Simulation summary

## LiRhS2 (space group P-3m1)
PBEsol results
average volume per atom: 15.3 Å³/atom